DFT results

r2SCAN meta-GGA predicts that tetragonal MgSc5Ir4 (110) (P4/mmm, tetragonal) (t_film = 6.6 Å) has a mean distance to the nearest neighbour of 2.720 Å, a distance between the film's outermost nuclei of 4.752 Å and a shortest distance between two atoms of 2.621 Å.

r2SCAN meta-GGA gives the (100) surface of PtTe5 (P2/m) (10.2 Å film) a mean distance to the nearest neighbour of 2.737 Å, a distance between the film's outermost nuclei of 8.366 Å and a shortest distance between two atoms of 2.667 Å.

r2SCAN meta-GGA predicts that the (10-10) surface of SrLa2Cu6 (P6/mmm) (12.8 Å film) has a mean distance to the nearest neighbour of 2.664 Å, a distance between the film's outermost nuclei of 10.63 Å and a shortest distance between two atoms of 2.442 Å.

r2SCAN meta-GGA predicts that orthorhombic Cu2CdSiS2Te2 (110) (Fmm2, orthorhombic) (t_film = 5.8 Å) has a mean distance to the nearest neighbour of 2.311 Å, a distance between the film's outermost nuclei of 6.487 Å and a shortest distance between two atoms of 2.069 Å.

r2SCAN meta-GGA gives the (110) surface of Nb2CrRuN2 (P4mm) (4.3 Å film) a mean distance to the nearest neighbour of 2.068 Å, a distance between the film's outermost nuclei of 2.483 Å and a shortest distance between two atoms of 1.954 Å.

r2SCAN meta-GGA gives tetragonal Pd4Ag3 (101) (I4/mmm, tetragonal) (t_film = 8.3 Å) a mean distance to the nearest neighbour of 2.718 Å, a distance between the film's outermost nuclei of 7.526 Å and a shortest distance between two atoms of 2.641 Å.

r2SCAN meta-GGA gives tetragonal NiAuSn4 (101) (P4/mmm, tetragonal) (t_film = 11.2 Å) a mean distance to the nearest neighbour of 2.709 Å, a distance between the film's outermost nuclei of 9.491 Å and a shortest distance between two atoms of 2.597 Å.

r2SCAN meta-GGA gives hexagonal SrPtIn (10-10) (P-62m, hexagonal) (t_film = 13.1 Å) a mean distance to the nearest neighbour of 2.908 Å, a distance between the film's outermost nuclei of 11.98 Å and a shortest distance between two atoms of 2.729 Å.

DFT (PBEsol) gives a (100) film of ScGeTe (about 10 Å thick (on the ordered crystal's own axes), with Se for the outermost Te) a mean distance to the nearest neighbour of 2.697 Å, a height between the outermost atoms of 7.868 Å and a distance from a replaced site to the nearest atom of the rest of the film of 2.634 Å.

r2SCAN meta-GGA predicts that rhombohedral W6Ag (10-11) (R-3, rhombohedral) (t_film = 7.8 Å) has a mean distance to the nearest neighbour of 2.574 Å, a distance between the film's outermost nuclei of 6.905 Å and a shortest distance between two atoms of 2.469 Å.

DFT (PBEsol) predicts that orthorhombic MoCo5Pt6 (001) (Immm, orthorhombic) (t_film = 17.0 Å) has a mean distance to the nearest neighbour of 2.592 Å, a distance between the film's outermost nuclei of 15.05 Å and a shortest distance between two atoms of 2.462 Å.

HSE06 hybrid DFT predicts that the (11-20) surface of KMnSbI6 (P312) (11.3 Å film) has a mean distance to the nearest neighbour of 2.888 Å, a distance between the film's outermost nuclei of 11.67 Å and a shortest distance between two atoms of 2.676 Å.

HSE06 hybrid DFT gives tetragonal Tl2ZnSiTe4 (100) (I-42m, tetragonal) (t_film = 4.2 Å) a mean distance to the nearest neighbour of 2.775 Å, a distance between the film's outermost nuclei of 2.745 Å and a shortest distance between two atoms of 2.528 Å.

r2SCAN meta-GGA gives tetragonal ZrPd5Ag2 (100) (I4/mmm, tetragonal) (t_film = 4.0 Å) a mean distance to the nearest neighbour of 2.682 Å, a distance between the film's outermost nuclei of 2.162 Å and a shortest distance between two atoms of 2.577 Å.

r2SCAN meta-GGA gives tetragonal Ta5Mo4Co (110) (P4/mmm, tetragonal) (t_film = 6.8 Å) a mean distance to the nearest neighbour of 2.689 Å, a distance between the film's outermost nuclei of 4.557 Å and a shortest distance between two atoms of 2.516 Å.

r2SCAN meta-GGA gives the (10-11) surface of HfCo6Si6 (P6/mmm) (3.7 Å film) a mean distance to the nearest neighbour of 2.228 Å, a distance between the film's outermost nuclei of 4.382 Å and a shortest distance between two atoms of 2.145 Å.

r2SCAN meta-GGA predicts that hexagonal TaW2MoN4 (11-20) (P-6m2, hexagonal) (t_film = 7.1 Å) has a mean distance to the nearest neighbour of 2.099 Å, a distance between the film's outermost nuclei of 5.745 Å and a shortest distance between two atoms of 2.056 Å.

HSE06 hybrid DFT gives orthorhombic GaAlNP (110) (Pmc21, orthorhombic) (t_film = 6.1 Å) a mean distance to the nearest neighbour of 1.943 Å, a distance between the film's outermost nuclei of 5.597 Å and a shortest distance between two atoms of 1.796 Å.

DFT (PBEsol) gives orthorhombic CoNiB (010) (Fdd2, orthorhombic) (t_film = 9.2 Å) a mean distance to the nearest neighbour of 1.934 Å, a distance between the film's outermost nuclei of 7.958 Å and a shortest distance between two atoms of 1.890 Å.

DFT (PBEsol) gives the (001) surface of KTcO3 (P21/m) (19.6 Å film) a mean distance to the nearest neighbour of 1.985 Å, a distance between the film's outermost nuclei of 17.48 Å and a shortest distance between two atoms of 1.692 Å.

r2SCAN meta-GGA predicts that hexagonal PtAs (10-10) (P63/mmc, hexagonal) (t_film = 13.4 Å) has a mean distance to the nearest neighbour of 2.582 Å, a distance between the film's outermost nuclei of 11.98 Å and a shortest distance between two atoms of 2.560 Å.

r2SCAN meta-GGA gives tetragonal Zr3Au2In (101) (P4/mmm, tetragonal) (t_film = 12.0 Å) a mean distance to the nearest neighbour of 2.930 Å, a distance between the film's outermost nuclei of 11.08 Å and a shortest distance between two atoms of 2.850 Å.

r2SCAN meta-GGA gives the (010) surface of InAlBSb3 (Cm) (8.3 Å film) a mean distance to the nearest neighbour of 2.434 Å, a distance between the film's outermost nuclei of 6.999 Å and a shortest distance between two atoms of 2.252 Å.

r2SCAN meta-GGA predicts that the (10-10) surface of Ca2Cu3Ga (P63/mmc) (4.6 Å film) has a mean distance to the nearest neighbour of 2.625 Å, a distance between the film's outermost nuclei of 3.437 Å and a shortest distance between two atoms of 2.371 Å.